- TiNbGe in I4/mmm: DFT (r2SCAN) 3d-projected local density of states at the Fermi level per eV per titanium atom 0.77, 4d-projected local density of states at the Fermi level per eV per niobium atom 0.57, 4s-projected local density of states at the Fermi level per eV per germanium atom 0.007, 4p-projected local density of states at the Fermi level per eV per germanium atom 0.11
- AuScZr2 in P4mm: DFT (r2SCAN) elastic stiffness constant C11 160 GPa, elastic stiffness constant C12 47.0 GPa, elastic stiffness constant C13 82.9 GPa, elastic stiffness constant C33 122 GPa, elastic stiffness constant C44 60.5 GPa, elastic stiffness constant C66 33.3 GPa